{"formula": "Nb0.73Bi0.27O2.23 glass", "xc": "r2SCAN+rVV10", "remark": "a learned potential made the glass; this method failed its lab check; its conductivities tend to be low", "Allen–Feldman thermal conductivity κ_AF at T = 600 K [W/m·K]": 0.776}
{"formula": "As-Se glass (50 at.% Se, balance As)", "xc": "r2SCAN+rVV10", "remark": "a learned potential made the glass; this method failed its lab check; its conductivities tend to be low", "Allen–Feldman thermal conductivity κ_AF at T = 100 K [W/m·K]": 0.133, "Allen–Feldman thermal conductivity κ_AF at T = 150 K [W/m·K]": 0.142, "Allen–Feldman thermal conductivity κ_AF at T = 200 K [W/m·K]": 0.146, "Allen–Feldman thermal conductivity κ_AF at T = 250 K [W/m·K]": 0.148, "Allen–Feldman thermal conductivity κ_AF at T = 400 K [W/m·K]": 0.150, "Allen–Feldman thermal conductivity κ_AF at T = 500 K [W/m·K]": 0.151}
{"formula": "C-Si glass (19 at.% Si, balance C, mass density 2.140 g cm⁻³)", "xc": "r2SCAN+rVV10", "remark": "a learned potential made the glass; this method failed its lab check; its conductivities tend to be low", "Allen–Feldman thermal conductivity κ_AF at T = 100 K [W/m·K]": 0.386, "Allen–Feldman thermal conductivity κ_AF at T = 150 K [W/m·K]": 0.628, "Allen–Feldman thermal conductivity κ_AF at T = 200 K [W/m·K]": 0.827, "Allen–Feldman thermal conductivity κ_AF at T = 250 K [W/m·K]": 0.984, "Allen–Feldman thermal conductivity κ_AF at T = 400 K [W/m·K]": 1.28, "Allen–Feldman thermal conductivity κ_AF at T = 500 K [W/m·K]": 1.38}
{"formula": "Ta0.33W0.31Ba0.19Ti0.17O2.29 glass", "xc": "r2SCAN+rVV10", "remark": "a learned potential made the glass; this method failed its lab check; its conductivities tend to be low", "Allen–Feldman thermal conductivity κ_AF at T = 600 K [W/m·K]": 0.562}
{"formula": "amorphous Ge50Se27Te23", "xc": "r2SCAN+rVV10", "remark": "a learned potential made the glass; this method failed its lab check; its conductivities tend to be low", "Allen–Feldman thermal conductivity κ_AF at T = 600 K [W/m·K]": 0.197}
{"formula": "amorphous Ta70Ti30 oxide", "xc": "r2SCAN+rVV10", "remark": "a learned potential made the glass; this method failed its lab check; its conductivities tend to be low", "Allen–Feldman thermal conductivity κ_AF at T = 600 K [W/m·K]": 0.884}
{"formula": "Zn0.75Hf0.25O1.25 glass", "xc": "r2SCAN+rVV10", "remark": "a learned potential made the glass; this method failed its lab check; its conductivities tend to be low", "Allen–Feldman thermal conductivity κ_AF at T = 100 K [W/m·K]": 0.439, "Allen–Feldman thermal conductivity κ_AF at T = 150 K [W/m·K]": 0.574, "Allen–Feldman thermal conductivity κ_AF at T = 200 K [W/m·K]": 0.669, "Allen–Feldman thermal conductivity κ_AF at T = 250 K [W/m·K]": 0.735, "Allen–Feldman thermal conductivity κ_AF at T = 400 K [W/m·K]": 0.836, "Allen–Feldman thermal conductivity κ_AF at T = 500 K [W/m·K]": 0.866}
{"formula": "amorphous Al67Si16Ba12Sr5 oxide", "xc": "r2SCAN+rVV10", "remark": "a learned potential made the glass; this method failed its lab check; its conductivities tend to be low", "Allen–Feldman thermal conductivity κ_AF at T = 600 K [W/m·K]": 1.14}
{"formula": "Al0.61Nb0.39O1.89 glass", "xc": "r2SCAN+rVV10", "remark": "a learned potential made the glass; this method failed its lab check; its conductivities tend to be low", "Allen–Feldman thermal conductivity κ_AF at T = 100 K [W/m·K]": 0.455, "Allen–Feldman thermal conductivity κ_AF at T = 150 K [W/m·K]": 0.673, "Allen–Feldman thermal conductivity κ_AF at T = 200 K [W/m·K]": 0.836, "Allen–Feldman thermal conductivity κ_AF at T = 250 K [W/m·K]": 0.955, "Allen–Feldman thermal conductivity κ_AF at T = 400 K [W/m·K]": 1.16, "Allen–Feldman thermal conductivity κ_AF at T = 500 K [W/m·K]": 1.22}
{"formula": "amorphous Si79Ca21 oxide", "xc": "r2SCAN+rVV10", "remark": "a learned potential made the glass; this method failed its lab check; its conductivities tend to be low", "Allen–Feldman thermal conductivity κ_AF at T = 600 K [W/m·K]": 1.01}
{"formula": "silicon-nitrogen-hydrogen glass (43 at.% Si, 31 at.% N and 26 at.% H, mass density 1.986 g cm⁻³)", "xc": "r2SCAN+rVV10", "remark": "a learned potential made the glass; this method failed its lab check; its conductivities tend to be low", "Allen–Feldman thermal conductivity κ_AF at T = 100 K [W/m·K]": 0.292, "Allen–Feldman thermal conductivity κ_AF at T = 150 K [W/m·K]": 0.414, "Allen–Feldman thermal conductivity κ_AF at T = 200 K [W/m·K]": 0.499, "Allen–Feldman thermal conductivity κ_AF at T = 250 K [W/m·K]": 0.560, "Allen–Feldman thermal conductivity κ_AF at T = 400 K [W/m·K]": 0.664, "Allen–Feldman thermal conductivity κ_AF at T = 500 K [W/m·K]": 0.700}
{"formula": "amorphous Ge49S51", "xc": "r2SCAN+rVV10", "remark": "a learned potential made the glass; this method failed its lab check; its conductivities tend to be low", "Allen–Feldman thermal conductivity κ_AF at T = 100 K [W/m·K]": 0.219, "Allen–Feldman thermal conductivity κ_AF at T = 150 K [W/m·K]": 0.246, "Allen–Feldman thermal conductivity κ_AF at T = 200 K [W/m·K]": 0.259, "Allen–Feldman thermal conductivity κ_AF at T = 250 K [W/m·K]": 0.266, "Allen–Feldman thermal conductivity κ_AF at T = 400 K [W/m·K]": 0.275, "Allen–Feldman thermal conductivity κ_AF at T = 500 K [W/m·K]": 0.278}
{"formula": "amorphous Si58C19H16O7 at 2.457 g/cm³", "xc": "r2SCAN+rVV10", "remark": "a learned potential made the glass; this method failed its lab check; its conductivities tend to be low", "Allen–Feldman thermal conductivity κ_AF at T = 600 K [W/m·K]": 0.828}
{"formula": "aluminum hafnium oxynitride glass (Hf/(Al+Hf) = 0.08, N/(N+O) = 0.5)", "xc": "r2SCAN+rVV10", "remark": "a learned potential made the glass; this method failed its lab check; its conductivities tend to be low", "Allen–Feldman thermal conductivity κ_AF at T = 100 K [W/m·K]": 0.468, "Allen–Feldman thermal conductivity κ_AF at T = 150 K [W/m·K]": 0.768, "Allen–Feldman thermal conductivity κ_AF at T = 200 K [W/m·K]": 1.00, "Allen–Feldman thermal conductivity κ_AF at T = 250 K [W/m·K]": 1.18, "Allen–Feldman thermal conductivity κ_AF at T = 400 K [W/m·K]": 1.47, "Allen–Feldman thermal conductivity κ_AF at T = 500 K [W/m·K]": 1.56}
{"formula": "As0.36Se0.36Ga0.28 glass", "xc": "r2SCAN+rVV10", "remark": "a learned potential made the glass; this method failed its lab check; its conductivities tend to be low", "Allen–Feldman thermal conductivity κ_AF at T = 100 K [W/m·K]": 0.187, "Allen–Feldman thermal conductivity κ_AF at T = 150 K [W/m·K]": 0.204, "Allen–Feldman thermal conductivity κ_AF at T = 200 K [W/m·K]": 0.211, "Allen–Feldman thermal conductivity κ_AF at T = 250 K [W/m·K]": 0.215, "Allen–Feldman thermal conductivity κ_AF at T = 400 K [W/m·K]": 0.219, "Allen–Feldman thermal conductivity κ_AF at T = 500 K [W/m·K]": 0.220}
{"formula": "Si0.77B0.12Zr0.11O1.94 glass", "xc": "r2SCAN+rVV10", "remark": "a learned potential made the glass; this method failed its lab check; its conductivities tend to be low", "Allen–Feldman thermal conductivity κ_AF at T = 600 K [W/m·K]": 0.981}
{"formula": "amorphous Zn65In30Ga5 oxide", "xc": "r2SCAN+rVV10", "remark": "a learned potential made the glass; this method failed its lab check; its conductivities tend to be low", "Allen–Feldman thermal conductivity κ_AF at T = 100 K [W/m·K]": 0.467, "Allen–Feldman thermal conductivity κ_AF at T = 150 K [W/m·K]": 0.596, "Allen–Feldman thermal conductivity κ_AF at T = 200 K [W/m·K]": 0.681, "Allen–Feldman thermal conductivity κ_AF at T = 250 K [W/m·K]": 0.739, "Allen–Feldman thermal conductivity κ_AF at T = 400 K [W/m·K]": 0.824, "Allen–Feldman thermal conductivity κ_AF at T = 500 K [W/m·K]": 0.848}
{"formula": "amorphous Ge47S30Te23", "xc": "r2SCAN+rVV10", "remark": "a learned potential made the glass; this method failed its lab check; its conductivities tend to be low", "Allen–Feldman thermal conductivity κ_AF at T = 100 K [W/m·K]": 0.166, "Allen–Feldman thermal conductivity κ_AF at T = 150 K [W/m·K]": 0.179, "Allen–Feldman thermal conductivity κ_AF at T = 200 K [W/m·K]": 0.184, "Allen–Feldman thermal conductivity κ_AF at T = 250 K [W/m·K]": 0.187, "Allen–Feldman thermal conductivity κ_AF at T = 400 K [W/m·K]": 0.190, "Allen–Feldman thermal conductivity κ_AF at T = 500 K [W/m·K]": 0.191}
{"formula": "Te0.4Si0.34Ge0.26 glass", "xc": "r2SCAN+rVV10", "remark": "a learned potential made the glass; this method failed its lab check; its conductivities tend to be low", "Allen–Feldman thermal conductivity κ_AF at T = 600 K [W/m·K]": 0.165}
{"formula": "Se0.52Ge0.28As0.1Si0.1 glass", "xc": "r2SCAN+rVV10", "remark": "a learned potential made the glass; this method failed its lab check; its conductivities tend to be low", "Allen–Feldman thermal conductivity κ_AF at T = 600 K [W/m·K]": 0.162}
{"formula": "amorphous C51H28Si21 at 2.037 g/cm³", "xc": "r2SCAN+rVV10", "remark": "a learned potential made the glass; the alloy has partly unmixed; this method failed its lab check; its conductivities tend to be low", "Allen–Feldman thermal conductivity κ_AF at T = 100 K [W/m·K]": 0.336, "Allen–Feldman thermal conductivity κ_AF at T = 150 K [W/m·K]": 0.501, "Allen–Feldman thermal conductivity κ_AF at T = 200 K [W/m·K]": 0.619, "Allen–Feldman thermal conductivity κ_AF at T = 250 K [W/m·K]": 0.702, "Allen–Feldman thermal conductivity κ_AF at T = 400 K [W/m·K]": 0.838, "Allen–Feldman thermal conductivity κ_AF at T = 500 K [W/m·K]": 0.883}
{"formula": "B0.61C0.21N0.18 glass (mass density 2.033 g cm⁻³)", "xc": "r2SCAN+rVV10", "remark": "a learned potential made the glass; this method failed its lab check; its conductivities tend to be low", "Allen–Feldman thermal conductivity κ_AF at T = 100 K [W/m·K]": 0.408, "Allen–Feldman thermal conductivity κ_AF at T = 150 K [W/m·K]": 0.709, "Allen–Feldman thermal conductivity κ_AF at T = 200 K [W/m·K]": 0.993, "Allen–Feldman thermal conductivity κ_AF at T = 250 K [W/m·K]": 1.24, "Allen–Feldman thermal conductivity κ_AF at T = 400 K [W/m·K]": 1.73, "Allen–Feldman thermal conductivity κ_AF at T = 500 K [W/m·K]": 1.91}
{"formula": "amorphous In18Te70Se12", "xc": "r2SCAN+rVV10", "remark": "a learned potential made the glass; this method failed its lab check; its conductivities tend to be low", "Allen–Feldman thermal conductivity κ_AF at T = 600 K [W/m·K]": 0.143}
{"formula": "In0.57Hf0.24Zn0.12Ga0.07O1.56 glass", "xc": "r2SCAN+rVV10", "remark": "a learned potential made the glass; this method failed its lab check; its conductivities tend to be low", "Allen–Feldman thermal conductivity κ_AF at T = 600 K [W/m·K]": 0.926}